Computed values

Ag1 Cu3 I4(102) surface (I4̄2m); r2SCAN meta-GGA; ionization potential: 5.13 eV
F24 K6 Rb8 Si4 Te3(0001) surface (R3̄m); r2SCAN meta-GGA; ionization potential: 3.21 eV
F2 O8 Zn9(001) surface (P4̄m2); r2SCAN meta-GGA; ionization potential: 7.84 eV
Ag1 Li1 Lu2 O4(001) surface (P2/m); r2SCAN+rVV10; ionization potential: 4.12 eV
Sn2TeS (P21/m), (100) surface; r2SCAN+rVV10; ionization potential: 4.16 eV
Ga2 Hg1 O4(001) surface (Pnma); r2SCAN meta-GGA; ionization potential: 6.27 eV
Cs2 O9 Zr4(0001) surface (R3̄m); r2SCAN+rVV10; ionization potential: 4.13 eV
SrGa2S4 (Fddd), (211) surface; r2SCAN meta-GGA; ionization potential: 5.64 eV
Ba1 Cs2 O2(0001) surface (R3̄m); r2SCAN+rVV10; ionization potential: 1.65 eV
Al2 O3(0001) surface (P3̄m1); r2SCAN+rVV10; ionization potential: 9.04 eV
Mg3Hf5O13 (R-3), (40-41) surface; r2SCAN meta-GGA; ionization potential: 6.44 eV
Ca4 Sc1 Sn3(211) surface (I4/mcm); r2SCAN meta-GGA; ionization potential: 3.03 eV
Al1 O4 Rb1 Ti1(100) surface (Pna2₁); r2SCAN meta-GGA; ionization potential: 5.66 eV
Cu3AlTe3 (Pnma), (100) surface; r2SCAN meta-GGA; ionization potential: 4.20 eV
Hf1 O4 Pb2(0001) surface (R3̄m); r2SCAN+U; ionization potential: 4.59 eV
S2 Sn1(100) surface (I4̄2d); r2SCAN+rVV10; ionization potential: 6.89 eV [experiment: S2 Sn1 (P-3m1): ionisation energy = 6.44 eV (single crystal, 300 K, slight surface contamination, possible band bending, XPS)]
Cs2Zn3S4 (Ibam), (001) surface; r2SCAN meta-GGA; ionization potential: 2.65 eV
ZrCuSiAs-type LaZnAsO(102) surface; r2SCAN meta-GGA; ionization potential: 3.74 eV
Gd1 In7 S1 Se19(201̄) surface (P2₁); r2SCAN+rVV10; ionization potential: 5.58 eV
O3 Rb2 Ti1(010) surface (Cmce); r2SCAN meta-GGA; ionization potential: 3.98 eV
Al1 N2 Ta1(112̄0) surface (P6₃mc); r2SCAN meta-GGA; ionization potential: 4.52 eV
Al1 O4 Ru1(111̄) surface (P2₁/c); r2SCAN meta-GGA; ionization potential: 6.94 eV
O3 Sn1 Zr1(0001) surface (R3̄); r2SCAN meta-GGA; ionization potential: 5.37 eV
Be2 Cu1 Ga1 Te4(102) surface (I4̄2m); r2SCAN+rVV10; ionization potential: 5.12 eV